Computed values

| formula | symmetry | functional | result |
|---|---|---|---|
| V2O3 | C2/c, #15 | r2SCAN+U shifted to the HSE06 gap | refractive index n along [010] at λ = 589 nm 2.42; refractive index at 19° from [001] at a wavelength of 589 nm 2.77; principal refractive index at 589 nm (52° from a) 3.21 |
| Mg3B7O13S | I-4c2, #120 | r2SCAN shifted to the HSE06 gap | ordinary index no at 589 nm (E ⊥ c) 1.82; index of refraction for c-polarized light (589 nm) 1.79 |
| GdDyO2(OH)2 | Pm, #6 | r2SCAN shifted to the HSE06 gap | refractive index at 589 nm normal to the ab plane 1.85; refractive index n along [010] at λ = 589 nm 1.90; index of refraction along a at a wavelength of 589 nm 1.90 |
| Mn3FeO8 | R-3m, #166 | r2SCAN+U+rVV10 shifted to the HSE06 gap | ordinary index no at 589 nm (E ⊥ c) 2.87; index of refraction for c-polarized light (589 nm) 2.27 |